Computed values

MgHg$_{2}$STe$_{2}$ in No. 156 was studied in vdW-DF-cx, where its formation energy equals -0.51 eV per atom.